Simulation summary

r²SCAN-D4//ωB97X-D3(BJ) predicts that gaseous AlMe2(OH) (name: hydroxodimethylaluminium) (remark: not checked against measurements; the ion is at best metastable) has an adiabatic electron affinity of 0.01 eV and an anion vertical detachment energy of 0.70 eV.